Relaxed structures from a DFT study of interstitial As in MgZn7Se8 (F-43m)

They can include metastable forms and reference structures, such as a clean host or a free molecule. Learned potentials proposed many of the starting structures, and made any amorphous part.

A periodic cell (AsMg4Se32Zn28, charge -3), relaxed in r2SCAN with forces of up to 0.20 eV/Å left:
65
Lattice="0 11.4043 0 -11.4043 0 0 0 0 11.4043" pbc="T T T"
Zn -5.73 0.026 0.009
Zn -2.878 2.881 0.016
Zn -0.025 5.702 0.042
Mg -5.762 5.671 0.353
Se -7.512 3.914 0.964
Se -4.094 7.434 1.305
Se -10.05 1.4 1.428
Se -4.296 1.445 1.43
Se -9.947 7.105 1.439
Se -7.145 9.989 1.404
Se -1.489 4.317 1.451
Se -1.419 10.003 1.487
Zn -5.79 3.043 2.742
Zn -8.225 5.66 2.742
Zn -8.562 0.023 2.821
Zn -11.397 2.921 2.83
Zn -2.858 0.043 2.881
Zn -5.746 8.445 2.895
Zn -0.023 8.502 2.859
As -5.822 5.392 3.021
Zn -3.223 5.601 2.959
Se -7.154 1.482 4.185
Se -9.878 4.305 4.17
Se -1.52 7.124 4.209
Se -10.046 10.038 4.244
Se -4.23 9.972 4.249
Se -1.296 1.371 4.277
Se -7.352 7.538 4.506
Se -3.818 3.869 4.653
Zn -5.601 5.613 5.415
Zn -8.525 2.892 5.645
Mg -11.369 5.732 5.641
Mg -5.657 0.089 5.674
Zn -2.847 8.543 5.686
Zn -11.38 11.38 5.718
Zn -8.683 8.835 5.851
Zn -2.47 2.631 6.008
Se -9.956 1.436 7.104
Se -7.089 4.319 7.07
Se -4.288 7.099 7.074
Se -1.421 9.975 7.141
Se -9.958 7.205 7.177
Se -7.095 10.046 7.203
Se -4.206 1.44 7.268
Se -1.323 4.323 7.271
Zn -8.513 5.716 8.529
Zn -5.709 8.501 8.526
Zn -8.552 11.394 8.523
Zn -11.384 2.822 8.554
Zn -5.696 2.937 8.57
Zn -2.891 5.72 8.57
Zn -0.02 8.522 8.563
Zn -2.857 11.368 8.588
Se -7.123 1.37 9.868
Se -1.471 1.465 9.944
Se -10.07 4.326 9.879
Se -9.943 9.934 9.92
Se -4.311 10.005 9.941
Se -4.283 4.323 10.017
Se -7.112 7.118 9.982
Se -1.423 7.151 9.979
Zn -8.846 2.602 11.078
Zn -2.756 8.728 11.313
Zn -8.547 8.521 11.391
Mg -0.027 11.37 11.363

A periodic cell (AsMg4Se32Zn28, charge -1), relaxed in r2SCAN with forces of up to 0.19 eV/Å left:
65
Lattice="0 11.4043 0 -11.4043 0 0 0 0 11.4043" pbc="T T T"
Zn -8.539 2.873 0.042
Se -4.369 7.392 1.223
Se -4.298 1.388 1.39
Se -1.49 4.318 1.397
Se -10.04 7.158 1.374
Se -7.22 10.034 1.358
Se -1.496 9.997 1.388
Se -10 1.506 1.453
Se -7.217 4.28 1.467
Zn -2.983 5.934 2.6
Zn -8.616 0.035 2.824
Zn -5.711 2.773 2.835
Zn -8.655 5.733 2.841
Zn -5.81 8.598 2.788
Zn -0.018 8.649 2.771
Zn -2.894 11.369 2.842
Zn -0.094 2.885 2.87
As -4.737 4.727 3.723
Se -1.516 7.317 4.07
Se -7.226 1.461 4.227
Se -10.047 4.273 4.248
Se -7.327 7.287 4.218
Se -4.319 9.943 4.209
Se -10.019 10.017 4.24
Se -1.41 1.321 4.273
Se -3.009 4.528 5.303
Mg -0.43 5.556 5.576
Zn -5.861 5.804 5.554
Zn -8.613 2.886 5.681
Zn -2.917 8.534 5.665
Zn -8.732 8.563 5.724
Mg -5.775 11.387 5.67
Zn -0.005 11.36 5.711
Zn -2.504 2.463 6.136
Se -10.134 7.067 7.033
Se -9.956 1.386 7.127
Se -7.162 4.308 7.071
Se -4.345 7.127 7.105
Se -7.227 9.912 7.125
Se -1.468 9.96 7.108
Se -4.325 1.362 7.22
Se -1.163 4.125 7.57
Zn -8.657 5.711 8.447
Zn -5.754 2.883 8.523
Zn -2.882 5.622 8.486
Zn -5.741 8.539 8.507
Zn -0.039 8.491 8.504
Zn -8.545 11.371 8.543
Zn -2.868 11.362 8.568
Zn -11.182 2.676 8.812
Se -4.298 4.237 9.934
Se -1.486 7.127 9.94
Se -7.244 7.154 9.858
Se -9.985 9.919 9.886
Se -4.352 10.008 9.913
Se -7.168 1.445 9.96
Se -1.487 1.398 9.991
Se -9.905 4.305 10.055
Zn -2.852 8.658 11.275
Zn -5.74 0.009 11.365
Zn -2.885 2.856 11.394
Mg -5.783 5.724 11.363
Zn -0.055 5.705 11.371
Zn -8.592 8.538 11.352
Mg -11.375 11.392 11.395

A periodic cell (AsMg4Se32Zn28, charge +1), relaxed in r2SCAN with forces of up to 0.17 eV/Å left:
65
Lattice="0 11.4043 0 -11.4043 0 0 0 0 11.4043" pbc="T T T"
Mg -11.364 0.05 0.01
Zn -11.378 5.633 0.045
Se -1.881 4.462 1.218
Se -9.585 1.367 1.363
Se -4.301 1.395 1.387
Se -7.045 4.286 1.402
Se -9.955 7.126 1.429
Se -4.286 7.279 1.411
Se -7.131 9.963 1.378
Se -1.421 9.978 1.443
As -10.415 3.51 2.192
Zn -5.668 2.862 2.824
Zn -8.324 5.862 2.793
Zn -11.388 8.562 2.825
Zn -5.719 8.607 2.824
Zn -2.958 11.295 2.795
Zn -1.1 2.825 2.873
Zn -3.031 5.853 2.889
Zn -8.41 11.302 2.962
Se -1.431 7.141 4.202
Se -7.056 1.434 4.259
Se -9.564 4.337 4.323
Se -4.306 4.299 4.295
Se -7.052 7.226 4.316
Se -4.243 9.879 4.253
Se -9.972 9.979 4.272
Se -1.696 1.253 4.437
Mg -11.362 5.669 5.633
Zn -5.7 5.734 5.731
Zn -2.811 8.52 5.701
Zn -8.561 8.563 5.73
Zn -11.372 11.371 5.717
Mg -5.636 11.36 5.731
Zn -8.403 2.733 5.8
Zn -2.964 2.889 5.803
Se -9.972 1.415 7.108
Se -1.422 4.244 7.111
Se -7.13 4.316 7.136
Se -9.958 7.148 7.129
Se -4.241 7.133 7.123
Se -1.406 9.962 7.126
Se -4.251 1.435 7.219
Se -7.153 9.938 7.158
Zn -11.39 2.859 8.523
Zn -5.727 2.868 8.495
Zn -2.789 5.728 8.521
Zn -11.399 8.528 8.548
Zn -5.681 8.551 8.532
Zn -8.559 11.372 8.532
Zn -8.576 5.732 8.551
Zn -2.814 11.384 8.568
Se -4.282 4.28 9.809
Se -7.062 1.382 9.878
Se -1.432 1.48 9.944
Se -7.166 7.182 9.915
Se -9.959 9.956 9.935
Se -9.956 4.256 9.959
Se -1.38 7.11 9.985
Se -4.249 9.967 9.959
Zn -3.031 2.794 11.229
Zn -8.347 2.895 11.247
Mg -5.633 5.759 11.33
Zn -8.577 8.544 11.367
Zn -2.797 8.57 11.369
Zn -5.702 11.369 11.362

A periodic cell (AsMg4Se32Zn28, charge +3), relaxed in r2SCAN:
65
Lattice="0 11.4043 0 -11.4043 0 0 0 0 11.4043" pbc="T T T"
Zn -5.705 0.03 0.032
Zn -2.949 2.964 0.038
Zn -11.35 5.737 0.027
Mg -5.738 5.694 0.012
As -0.832 1.012 1.015
Se -9.908 1.442 1.436
Se -4.265 1.436 1.435
Se -1.365 4.291 1.418
Se -9.922 7.139 1.421
Se -7.094 9.96 1.4
Se -1.382 10.004 1.401
Se -7.175 4.205 1.466
Se -4.253 7.112 1.528
Zn -5.689 2.874 2.877
Zn -8.504 5.722 2.852
Zn -2.799 5.68 2.891
Zn -11.244 8.52 2.899
Zn -5.693 8.579 2.88
Zn -8.481 11.287 2.896
Zn -2.95 0.029 2.965
Zn -11.308 2.958 2.964
Se -7.177 1.467 4.203
Se -1.422 7.213 4.212
Se -1.367 1.418 4.287
Se -9.866 4.286 4.286
Se -4.236 4.278 4.277
Se -7.063 7.119 4.264
Se -4.222 9.929 4.299
Se -9.94 9.979 4.324
Zn -11.348 0.026 5.74
Mg -5.733 0.018 5.687
Zn -8.505 2.849 5.729
Zn -2.801 2.889 5.685
Zn -5.664 5.697 5.707
Mg -0.019 5.692 5.688
Zn -8.446 8.547 5.689
Zn -2.812 8.531 5.733
Se -9.921 1.421 7.139
Se -4.247 1.522 7.111
Se -7.058 4.258 7.123
Se -9.812 7.063 7.062
Se -4.231 7.128 7.128
Se -1.422 4.218 7.205
Se -7.128 9.949 7.183
Se -1.341 9.967 7.2
Zn -3.023 11.356 8.342
Zn -11.255 2.892 8.523
Zn -8.449 5.677 8.545
Zn -2.814 5.724 8.532
Zn -11.073 8.441 8.459
Zn -5.687 8.521 8.523
Zn -5.687 2.869 8.587
Zn -8.55 11.373 8.564
Se -4.222 4.299 9.934
Se -7.138 7.188 9.943
Se -7.097 1.403 9.963
Se -1.394 1.419 9.989
Se -9.947 4.326 9.974
Se -1.345 7.202 9.961
Se -9.981 9.993 9.986
Se -4.216 9.988 9.99
Mg -1.12 10.143 10.131
Zn -8.491 2.898 11.291
Zn -3.03 8.333 11.355
Zn -8.559 8.565 11.375

A periodic cell (AsMg4Se32Zn28, atomic moments summing to 0.6 μB), relaxed in r2SCAN with forces of up to 0.26 eV/Å left:
65
Lattice="0 11.4043 0 -11.4043 0 0 0 0 11.4043" pbc="T T T"
Se -4.293 1.376 1.369
Se -9.991 1.471 1.441
Se -7.302 4.261 1.406
Se -1.47 4.282 1.391
Se -10.037 7.151 1.365
Se -4.315 7.231 1.404
Se -7.188 10.008 1.374
Se -1.501 9.957 1.396
Zn -5.818 2.716 2.685
Zn -2.805 5.837 2.75
Zn -8.591 0.021 2.821
Zn -0.046 2.867 2.849
Zn -8.669 5.732 2.835
Zn -5.804 8.584 2.831
Zn -11.367 8.664 2.771
Zn -2.898 11.344 2.823
As -4.986 4.669 3.767
Se -1.407 7.339 4.15
Se -1.375 1.29 4.223
Se -7.22 1.464 4.227
Se -10.034 4.269 4.247
Se -7.361 7.298 4.229
Se -4.307 9.938 4.222
Se -10.004 10.043 4.253
Se -3.044 4.571 5.011
Zn -5.952 5.889 5.647
Mg -5.753 0.002 5.675
Zn -8.617 2.878 5.678
Mg -0.182 5.692 5.673
Zn -8.7 8.627 5.736
Zn -2.892 8.551 5.672
Zn -0.002 11.356 5.733
Zn -2.53 2.473 5.965
Se -9.978 1.406 7.126
Se -7.181 4.302 7.09
Se -10.04 7.141 7.125
Se -4.333 7.124 7.09
Se -7.196 9.941 7.141
Se -1.468 9.963 7.128
Se -4.292 1.418 7.19
Se -1.303 4.172 7.404
Zn -5.751 2.887 8.53
Zn -8.613 5.719 8.517
Zn -2.901 5.67 8.531
Zn -5.737 8.534 8.512
Zn -0.044 8.526 8.546
Zn -8.569 11.376 8.539
Zn -2.889 11.362 8.569
Zn -11.291 2.746 8.703
Se -7.161 1.43 9.943
Se -4.299 4.244 9.943
Se -7.206 7.165 9.906
Se -9.985 9.937 9.913
Se -4.335 9.962 9.944
Se -1.498 1.418 9.956
Se -9.969 4.298 10.003
Se -1.491 7.127 9.956
Zn -8.602 2.832 11.371
Zn -2.889 2.846 11.374
Mg -5.779 5.701 11.397
Zn -0.055 5.707 11.37
Zn -8.591 8.55 11.364
Zn -2.891 8.576 11.352
Zn -5.745 11.39 11.355
Mg -0.012 11.395 11.39

A periodic cell (AsMg4Se32Zn28, charge +2, atomic moments summing to 0.6 μB), relaxed in r2SCAN with forces of up to 0.11 eV/Å left:
65
Lattice="0 11.4043 0 -11.4043 0 0 0 0 11.4043" pbc="T T T"
Se -1.8 4.479 1.203
Se -9.668 1.385 1.416
Se -4.287 1.395 1.404
Se -7.077 4.269 1.427
Se -9.965 7.119 1.431
Se -4.281 7.25 1.409
Se -7.131 9.968 1.391
Se -1.432 9.973 1.449
As -10.323 3.598 2.096
Zn -5.664 2.85 2.831
Zn -1.161 2.882 2.818
Zn -8.355 5.858 2.815
Zn -11.403 8.565 2.825
Zn -5.707 8.594 2.826
Zn -2.939 11.301 2.819
Zn -3.03 5.854 2.905
Zn -8.404 11.293 2.984
Se -1.44 7.149 4.201
Se -7.06 1.434 4.258
Se -9.665 4.27 4.312
Se -4.292 4.285 4.287
Se -7.053 7.194 4.311
Se -4.242 9.887 4.259
Se -9.963 9.956 4.273
Se -1.597 1.296 4.4
Zn -5.684 5.72 5.734
Mg 0 5.7 5.662
Zn -8.546 8.543 5.733
Zn -2.815 8.522 5.704
Zn -11.323 11.352 5.739
Mg -5.646 11.357 5.739
Zn -8.402 2.702 5.812
Zn -2.946 2.877 5.793
Se -9.968 1.414 7.134
Se -1.434 4.239 7.121
Se -7.131 4.302 7.128
Se -9.952 7.14 7.134
Se -4.241 7.128 7.123
Se -1.406 9.976 7.112
Se -4.244 1.435 7.21
Se -7.156 9.93 7.163
Zn -5.711 2.869 8.505
Zn -0.002 2.858 8.523
Zn -8.561 5.729 8.549
Zn -2.812 5.71 8.519
Zn -5.679 8.545 8.534
Zn -11.38 8.561 8.529
Zn -8.547 11.368 8.544
Zn -2.818 11.379 8.563
Se -4.28 4.279 9.847
Se -7.057 1.383 9.9
Se -1.44 1.478 9.937
Se -1.404 7.146 9.946
Se -7.167 7.178 9.917
Se -9.963 4.255 9.965
Se -9.945 9.955 9.951
Se -4.251 9.966 9.961
Zn -3.029 2.772 11.232
Zn -8.352 2.884 11.238
Zn -11.366 5.749 11.335
Mg -5.665 5.751 11.343
Mg -11.402 0.024 11.39
Zn -8.559 8.539 11.374
Zn -2.812 8.577 11.378
Zn -5.69 11.362 11.373

A periodic cell (AsMg4Se32Zn28, charge +3), relaxed in r2SCAN with forces of up to 0.16 eV/Å left:
65
Lattice="0 11.4043 0 -11.4043 0 0 0 0 11.4043" pbc="T T T"
Zn -2.891 3.065 0.008
Zn -11.361 5.673 0.002
Mg -5.662 5.726 0.012
Zn -5.832 11.386 0.006
Zn -8.437 8.46 0.094
Se -4.262 1.447 1.438
Se -7.127 4.247 1.445
Se -1.362 4.269 1.436
Se -9.927 7.085 1.427
Se -1.343 9.98 1.418
Se -9.792 1.43 1.533
Se -4.173 7.159 1.476
Se -7.064 9.93 1.468
Zn -11.371 2.86 2.881
Zn -8.498 5.68 2.879
Zn -2.796 5.682 2.855
Zn -5.633 8.514 2.889
Zn -8.437 11.306 2.938
Zn -2.818 0.076 3.02
Zn -5.773 2.957 2.96
Zn -11.202 8.43 2.97
Se -9.892 4.221 4.24
Se -1.418 7.173 4.22
Se -4.172 9.928 4.242
Se -7.133 1.457 4.258
Se -1.348 1.452 4.315
Se -4.229 4.29 4.267
Se -7.08 7.122 4.28
Se -9.928 9.975 4.315
Zn -8.517 2.851 5.727
Zn -2.812 2.886 5.696
Mg -11.341 5.719 5.681
Zn -5.665 5.696 5.702
Zn -8.499 8.524 5.721
Zn -2.797 8.535 5.711
Zn -11.361 11.398 5.728
Mg -5.664 11.39 5.673
Se -9.942 1.415 7.138
Se -4.253 1.503 7.091
Se -7.095 4.285 7.116
Se -1.414 4.269 7.132
Se -4.232 7.132 7.111
Se -1.363 9.958 7.124
Se -9.892 7.161 7.179
Se -7.128 9.957 7.154
Zn -2.89 11.386 8.328
Zn -11.286 2.953 8.449
Zn -5.776 8.44 8.444
Zn -8.483 0.037 8.527
Zn -5.676 2.877 8.521
Zn -2.814 5.705 8.516
Zn -11.372 8.519 8.54
Zn -8.519 5.674 8.551
Se -1.614 1.598 9.798
Se -4.254 4.308 9.896
Se -7.132 7.141 9.945
Se -1.349 7.085 9.949
Se -7.084 1.443 9.958
Se -9.941 4.261 9.988
Se -9.793 9.867 9.97
Se -4.258 9.96 9.95
As -11.166 0.057 11.343
Zn -2.819 8.377 11.326
Mg -2.836 0.042 11.357
Zn -8.482 2.872 11.367

A periodic cell (AsMg4Se32Zn28, charge +3), relaxed in r2SCAN with forces of up to 0.10 eV/Å left:
65
Lattice="0 11.4043 0 -11.4043 0 0 0 0 11.4043" pbc="T T T"
Mg -11.341 -0.001 -0.001
Zn -2.791 2.816 0.024
Zn -8.498 2.862 0.021
Mg -5.669 5.702 0.005
Zn -2.816 8.558 0.022
Se -4.23 1.411 1.425
Se -1.374 4.289 1.407
Se -9.993 7.164 1.359
Se -7.1 9.995 1.403
Se -1.424 9.96 1.442
Se -9.889 1.479 1.459
Se -7.095 4.234 1.471
Se -4.201 7.138 1.459
Zn -8.609 5.681 2.639
Zn -0.083 2.739 2.742
Zn -5.543 8.681 2.715
Zn -8.515 0.009 2.834
Zn -5.662 2.805 2.823
Zn -2.762 5.731 2.813
Zn -11.382 8.585 2.817
Zn -2.816 11.38 2.842
Se -7.312 7.275 4.124
Se -7.103 1.446 4.223
Se -1.426 7.194 4.209
Se -9.991 10.042 4.237
Se -1.39 1.406 4.277
Se -4.084 4.159 4.261
Se -9.922 4.261 4.256
Se -4.203 9.941 4.259
Zn -8.516 5.748 5.643
As -5.458 5.757 5.643
Zn -11.367 0.024 5.705
Zn -8.561 2.692 5.651
Mg -0.129 5.695 5.707
Zn -2.764 8.591 5.67
Zn -8.606 8.758 5.717
Mg -5.669 11.395 5.699
Zn -2.728 2.75 5.8
Se -7.061 4.307 7.09
Se -9.918 7.143 7.135
Se -1.374 9.992 7.116
Se -9.932 1.411 7.152
Se -4.191 1.407 7.17
Se -1.403 4.189 7.213
Se -4.086 7.142 7.239
Se -7.096 9.931 7.167
Zn -8.497 11.382 8.541
Zn -11.347 2.81 8.594
Zn -2.733 5.603 8.647
Zn -5.664 8.576 8.595
Zn -2.789 11.376 8.586
Zn -5.473 2.663 8.738
Zn -8.558 5.749 8.7
Zn -0.079 8.656 8.661
Se -9.89 9.945 9.923
Se -7.111 1.424 9.979
Se -1.412 1.445 9.956
Se -4.191 4.231 9.993
Se -9.929 4.251 9.989
Se -1.393 7.125 9.993
Se -7.104 7.175 9.953
Se -4.228 9.973 9.988
Zn -5.662 0.005 11.393
Zn -11.366 5.698 11.373
Zn -8.517 8.565 11.389

A periodic cell (AsMg4Se32Zn28, charge +2, atomic moments summing to 0.6 μB), relaxed in r2SCAN with forces of up to 0.14 eV/Å left:
65
Lattice="0 11.4043 0 -11.4043 0 0 0 0 11.4043" pbc="T T T"
Mg -5.68 5.7 0.008
Se -7.09 3.916 1.317
Se -10.094 7.268 1.304
Se -4.185 1.317 1.376
Se -9.979 1.364 1.439
Se -1.449 4.248 1.419
Se -1.492 9.925 1.429
Se -7.118 9.983 1.41
Se -4.256 7.137 1.498
Zn -0.089 2.725 2.731
Zn -5.585 8.69 2.809
Zn -5.522 2.598 2.876
Zn -2.851 5.671 2.868
Zn -0.1 8.605 2.87
Zn -8.569 11.35 2.853
Zn -2.783 11.375 2.868
Zn -8.602 6.751 2.957
As -7.67 4.551 3.538
Se -9.957 4.069 4.217
Se -1.448 7.121 4.238
Se -7.147 1.361 4.255
Se -1.419 1.429 4.296
Se -4.288 4.242 4.265
Se -10.012 9.973 4.283
Se -4.159 9.966 4.272
Se -6.97 7.478 4.502
Zn -2.844 2.84 5.729
Mg -11.363 5.728 5.705
Zn -2.825 8.511 5.719
Mg -5.648 11.364 5.742
Zn -0.042 11.372 5.717
Zn -8.536 2.665 5.831
Zn -5.653 5.662 5.777
Zn -8.64 8.729 5.879
Se -7.145 4.248 7.121
Se -1.426 4.249 7.12
Se -4.251 7.104 7.148
Se -1.431 9.946 7.136
Se -10.022 1.354 7.172
Se -4.222 1.458 7.168
Se -9.924 7.148 7.182
Se -7.121 9.985 7.243
Zn -5.673 2.842 8.54
Zn -0.036 2.837 8.531
Zn -8.542 5.676 8.569
Zn -2.821 5.672 8.555
Zn -5.693 8.51 8.58
Zn -0.026 8.519 8.559
Zn -8.548 11.397 8.59
Zn -2.863 11.369 8.55
Se -1.469 1.446 9.913
Se -4.241 4.234 9.944
Se -9.958 9.932 9.908
Se -7.102 1.416 9.955
Se -9.995 4.253 9.955
Se -7.162 7.121 9.963
Se -1.429 7.103 9.991
Se -4.274 9.94 9.969
Zn -8.716 2.671 11.267
Zn -8.517 8.611 11.326
Zn -2.851 2.823 11.366
Zn -0.057 5.605 11.363
Zn -2.882 8.513 11.402
Zn -5.69 11.368 11.368
Mg -0.046 11.351 11.352

A periodic cell (AsMg4Se32Zn28, charge +2, atomic moments summing to 0.6 μB), relaxed in r2SCAN with forces of up to 0.13 eV/Å left:
65
Lattice="0 11.4043 0 -11.4043 0 0 0 0 11.4043" pbc="T T T"
Zn -8.521 2.93 0.028
Zn -2.789 2.882 0.034
Zn -11.358 5.725 0.024
Mg -5.693 5.732 0
Zn -8.516 8.554 0.046
Zn -2.749 8.555 0.035
Zn -5.659 0.031 0.079
Se -4.211 1.454 1.443
Se -10.027 1.553 1.363
Se -1.367 4.302 1.445
Se -4.132 7.104 1.423
Se -7.128 4.295 1.487
Se -9.934 7.153 1.453
Se -7.065 9.98 1.521
Se -1.42 9.962 1.512
Zn -8.734 0.056 2.634
Zn -5.628 2.89 2.809
Zn -5.449 8.472 2.811
Zn -2.829 0.022 2.877
Zn -11.393 2.893 2.892
Zn -8.52 5.739 2.866
Zn -2.78 5.682 2.888
Zn -11.375 8.543 2.867
Se -7.304 1.528 4.037
Se -1.381 1.427 4.296
Se -9.924 4.304 4.259
Se -4.264 4.29 4.295
Se -7.045 7.197 4.285
Se -1.439 7.197 4.268
Se -9.912 10.024 4.285
Se -4.231 9.996 4.295
Mg -6.708 10.433 4.513
Zn -8.588 2.912 5.724
Zn -2.804 2.88 5.654
Zn -5.656 5.724 5.745
Mg -0.004 5.723 5.729
Zn -8.656 8.431 5.658
Zn -2.832 8.571 5.733
Zn -11.377 0.036 5.751
As -6.306 0.868 6.661
Se -7.074 4.287 7.138
Se -4.21 7.129 7.148
Se -1.36 9.97 7.138
Se -9.946 1.452 7.154
Se -1.45 4.236 7.176
Se -9.907 7.156 7.209
Se -7.091 9.945 7.207
Se -4.079 1.494 7.348
Zn -11.371 2.888 8.579
Zn -8.485 5.706 8.592
Zn -2.782 5.722 8.588
Zn -5.526 8.511 8.638
Zn -11.35 8.578 8.591
Zn -8.583 0.084 8.666
Zn -5.67 2.946 8.701
Zn -2.72 11.286 8.673
Se -1.432 1.494 9.945
Se -7.119 7.221 9.945
Se -9.938 4.316 9.983
Se -4.172 4.302 10.003
Se -1.354 7.151 9.99
Se -9.895 9.956 9.995
Se -7.088 1.452 10.073
Se -4.228 9.986 10.066
Mg -0.029 11.397 11.386

A periodic cell (AsMg4Se32Zn28, charge +1), relaxed in r2SCAN with forces of up to 0.17 eV/Å left:
65
Lattice="0 11.4043 0 -11.4043 0 0 0 0 11.4043" pbc="T T T"
Zn -2.829 2.824 0.019
Se -4.712 1.649 1.214
Se -1.114 9.766 1.346
Se -9.807 1.523 1.44
Se -1.398 4.276 1.429
Se -7.19 4.369 1.397
Se -9.965 7.102 1.384
Se -7.143 9.96 1.389
Se -4.2 7.205 1.463
As -1.801 0.59 2.145
Zn -8.497 0.025 2.837
Zn -11.195 2.991 2.812
Zn -8.549 5.748 2.823
Zn -2.817 5.717 2.833
Zn -5.806 8.463 2.811
Zn -3.926 11.389 2.796
Zn -5.865 3.028 2.888
Zn -11.234 8.447 2.965
Se -4.243 4.28 4.245
Se -1.449 7.183 4.246
Se -7.166 1.506 4.262
Se -1.103 1.509 4.337
Se -9.864 4.337 4.281
Se -7.127 7.08 4.29
Se -9.863 9.963 4.283
Se -4.48 9.813 4.379
Zn -2.844 2.846 5.667
Zn -8.544 2.888 5.739
Mg -11.393 5.73 5.717
Zn -5.664 5.691 5.708
Zn -8.488 8.521 5.737
Zn -2.81 8.553 5.725
Mg -5.791 0.049 5.789
Zn -11.264 11.304 5.757
Se -9.974 1.452 7.127
Se -4.2 1.46 7.131
Se -1.449 4.232 7.117
Se -7.087 4.295 7.13
Se -4.249 7.132 7.121
Se -1.394 9.979 7.115
Se -9.921 7.166 7.168
Se -7.158 9.928 7.211
Zn -8.576 0.002 8.514
Zn -2.818 0.007 8.529
Zn -5.644 2.883 8.529
Zn -0.009 2.876 8.544
Zn -8.521 5.715 8.547
Zn -2.824 5.697 8.523
Zn -11.372 8.549 8.554
Zn -5.667 8.542 8.563
Se -7.165 1.469 9.854
Se -1.445 1.459 9.927
Se -9.969 4.293 9.945
Se -4.188 4.253 9.931
Se -7.13 7.167 9.936
Se -9.908 9.948 9.906
Se -1.412 7.135 9.958
Se -4.25 10.01 9.975
Zn -5.866 11.37 11.242
Zn -8.494 2.905 11.344
Mg -11.255 0.092 11.352
Mg -5.631 5.74 11.371
Zn -0.006 5.686 11.37
Zn -8.563 8.53 11.367
Zn -2.844 8.558 11.368

A periodic cell (AsMg4Se32Zn28, charge +1), relaxed in r2SCAN with forces of up to 0.24 eV/Å left:
65
Lattice="0 11.4043 0 -11.4043 0 0 0 0 11.4043" pbc="T T T"
Zn -2.799 2.793 0.039
Mg -5.694 5.7 0.016
Zn -8.591 8.598 0.042
Zn -2.807 8.584 0.002
Mg -11.389 11.395 0.002
Se -4.233 1.351 1.406
Se -7.171 4.187 1.402
Se -1.354 4.239 1.4
Se -10.074 7.147 1.358
Se -4.202 7.174 1.424
Se -7.143 10.073 1.375
Se -9.941 1.432 1.485
Se -1.43 9.946 1.483
Zn -8.712 5.606 2.638
Zn -5.725 2.731 2.726
Zn -2.741 5.719 2.732
Zn -5.661 8.668 2.69
Zn -11.391 2.812 2.878
Zn -11.4 8.561 2.888
Zn -8.568 11.389 2.89
Zn -2.835 11.359 2.886
Se -7.346 7.271 3.81
Se -4.112 4.098 4.003
Se -7.136 1.461 4.246
Se -9.93 4.241 4.238
Se -1.468 7.139 4.25
Se -1.411 1.396 4.293
Se -9.944 9.941 4.319
Se -4.252 9.893 4.259
Zn -5.659 5.696 4.577
Zn -2.822 2.814 5.73
Zn -8.532 2.852 5.67
Mg -11.395 5.696 5.703
Zn -8.488 8.464 5.729
Zn -2.84 8.524 5.713
Zn -11.371 11.382 5.697
Mg -5.688 11.394 5.705
As -6.26 6.375 6.687
Se -9.941 1.434 7.108
Se -1.413 9.97 7.118
Se -4.227 1.452 7.159
Se -1.448 4.227 7.155
Se -9.932 7.125 7.177
Se -7.123 9.922 7.166
Se -7.188 4.192 7.393
Se -4.112 7.225 7.479
Zn -2.817 -0.001 8.542
Zn -11.392 2.819 8.532
Zn -11.377 8.56 8.532
Zn -8.546 11.381 8.523
Zn -5.594 2.768 8.667
Zn -2.735 5.583 8.694
Zn -8.655 5.726 8.73
Zn -5.731 8.666 8.748
Se -1.43 1.444 9.931
Se -9.94 9.956 9.922
Se -7.138 1.402 9.96
Se -10.036 4.228 10.023
Se -4.201 4.204 10.026
Se -7.187 7.188 10.046
Se -1.392 7.156 9.977
Se -4.225 10.052 10.033
Zn -5.698 0.035 11.381
Zn -8.584 2.789 11.386
Zn -0.035 5.699 11.372

A periodic cell (AsMg4Se32Zn28, atomic moments summing to 0.6 μB), relaxed in r2SCAN with forces of up to 0.37 eV/Å left:
65
Lattice="0 11.4043 0 -11.4043 0 0 0 0 11.4043" pbc="T T T"
Zn -2.862 2.828 0.029
Zn -11.393 5.708 0
Mg -5.678 5.669 0.027
Zn -2.739 8.5 0.092
Se -4.31 1.41 1.41
Se -9.939 1.469 1.443
Se -7.166 4.233 1.447
Se -1.427 4.283 1.41
Se -9.963 7.142 1.388
Se -7.131 9.975 1.417
Se -4.219 7.137 1.468
Se -1.433 9.982 1.456
Zn -5.726 2.834 2.824
Zn -0.018 2.839 2.819
Zn -8.578 5.671 2.797
Zn -5.699 8.54 2.821
Zn -0.052 8.519 2.774
Zn -8.587 11.386 2.845
Zn -2.883 11.398 2.83
Zn -2.855 5.668 2.865
Se -1.462 1.444 4.233
Se -7.168 1.457 4.231
Se -9.957 4.239 4.199
Se -4.288 4.243 4.247
Se -7.102 7.048 4.197
Se -1.455 7.146 4.215
Se -4.245 9.922 4.23
Se -10.125 9.983 4.163
Zn -8.66 8.349 5.481
Zn -0.058 0.033 5.676
Mg -5.587 0.068 5.693
Zn -8.591 2.846 5.683
Zn -2.809 2.9 5.684
Zn -5.721 5.629 5.677
Mg -11.383 5.708 5.669
Zn -2.828 8.546 5.684
As -8.016 10.368 6.481
Se -10.171 1.609 7.105
Se -7.128 4.237 7.118
Se -1.462 4.315 7.136
Se -4.209 7.021 7.064
Se -1.431 9.977 7.121
Se -4.138 1.541 7.164
Se -9.933 7.126 7.155
Se -6.221 10.293 7.927
Zn -8.735 0.199 8.526
Zn -8.533 5.667 8.538
Zn -11.388 8.553 8.524
Zn -5.689 2.824 8.565
Zn -0.1 2.965 8.59
Zn -2.832 5.673 8.577
Zn -2.839 11.397 8.587
Zn -5.408 8.243 8.726
Se -9.919 9.954 9.9
Se -7.174 1.471 9.992
Se -1.455 1.48 9.966
Se -4.231 4.228 9.955
Se -9.985 4.305 9.976
Se -7.142 7.103 9.963
Se -1.396 7.123 9.966
Se -4.112 9.939 10.133
Mg -11.375 0.004 11.379
Zn -8.573 2.885 11.399
Zn -8.524 8.567 11.37
Zn -5.719 11.378 11.365
